First-principles data

We ran rigid-ion Morse (force field) on Ba₂TiSnO₆ (barium titanium tin oxide) [P4/mmm] (biaxially strained by +3% in the (001) plane, cell otherwise fixed) and found that its energy difference ΔE with respect to the unstrained lattice is 24.20 meV per atom and its mean in-plane stress σ_∥ (positive = tensile) is 8.855 GPa.
When Ta4NbW3C4 [Pm] is calculated with PBEsol, the N(E) within ~0.4 eV of E_F is 0.354 states/eV per atom.
When β-Si₃N₄ [P6₃/m] ((0001) plane strained biaxially by -1%) is calculated with GFN1-xTB (tight binding), the hole effective mass (harmonic mean over directions) is 1.655 m₀, the energy difference ΔE with respect to the unstrained lattice is 2.920 meV per atom and the mean in-plane stress σ_∥ (positive = tensile) is -4.168 GPa.
When ScInAl₂N₄ (scandium indium aluminum nitride) [Pm] ((100) plane strained biaxially by +0.5%) is calculated with GW (G0W0 from PBE), the calculated bandgap is 3.20 eV.
When stishovite (SiO₂) [P4₂/mnm] is calculated with MACE-MPA-0 (machine-learned potential), the structural energy difference relative to the P6222 form is 193.6 meV per atom.
When orthorhombic-I HfO2 [Pbca] is calculated with SCAN (remark: doubtful: it includes the strain energy of another functional's geometry), the formation energy from the elements is -3.91 eV/atom. Experimentally, HfO2 (phase not stated) has a formation enthalpy of -1118 kJ/mol (298 K).
When SrHfBi₂Sb₄ (strontium hafnium bismuth antimonide) [P4/mmm] ((001) plane strained biaxially by +1%) is calculated with PBE (remark: doubtful: it includes the strain energy of another functional's geometry), the energy difference ΔE with respect to the unstrained lattice is -0.989 meV per atom.
When half-Heusler CoNbSb ((001) plane strained biaxially by +2.4%) is calculated with vdW-DF2 (remark: doubtful: the average over energy may be far from the value at the Fermi level itself, and can even change the other way), the N(E) within ~0.2 eV of E_F is 1.867 states/eV per atom.